Formula & Space group & Case & Method & Remark & Result \\
\hline
4H-SiC & P63mc & Mg on Si's site next to N on C's site, 4H polytype, charge 0, spin 1/2, on the hexagonal site of C and the quasi-cubic site of Si, about C1 symmetry, nucleus: C with 3 Si at 1.82 to 1.83 Å and 1 Mg at 2.08 Å, 3.4 Å from the atom with the most spin & r2SCAN on HSE06 geometries & - & net spin on the atom (in its Voronoi cell) 0.049 electrons \\
*HCOOH → *CHOH + *O on PF$_3$*-precovered Mo(110), 3.6 PF$_3$* nm⁻² & - & periodic surface cell of 1.12 square nanometres & r2SCAN+rVV10//rev-vdW-DF2 & the same calculation in rev-vdW-DF2 missed its lab check on clean surfaces' barriers; any barrier to entering the layer is left out & energy of the transition state relative to the gas-phase reactant -1.67 eV \\
a-In-Ge-O (In:Ge = 5:1) containing an H_i defect & - & - & HISS & a learned potential made the glass; not checked against measurements; some of its traps are shallow in r2SCAN, and may ionise in a larger cell & standard deviation over samples of the transition level (+1/-1, between each charge's most stable site) 0.20 eV \\
B/P co-doped amorphous silica (3 B and 2 P per 14 Si, Si$_{28}$B$_6$P$_4$O$_{75}$ supercell) & - & reaction Si-O + H2S → Si-SH + H-O of one molecule with one Si-O bond, one site chosen for a low-lying TS, d(Si–O) = 1.62 Å, ∠Si–O–Si = 144°, 4 O on the attacked Si, 2 Si on the leaving O & transition-state theory on r2SCAN+rVV10 & not checked against measurements; the glass is a bond-switching model; no tunnelling or back reaction & log10 of the prefactor in s⁻¹ (including the zero-point term, 900 °C) 12.3 \\